α-cristobalite SiO2(101) with 4.9 F per nm², etch step (*O)2SiF2 + CH3F(g) → (*O)SiF3 + *OCH3 (CH3F breaking the Si-O back bond; once the site has reacted with 1 HF), 1.63 nm² cell
functional: r2SCAN+rVV10
remark: charges from the smooth valence density
transition-state Bader charge summed over all atoms of the incoming gas: -0.11 e
summed Bader partial charge of the atoms supplied by the gas (after reaction, before product desorption): -0.22 e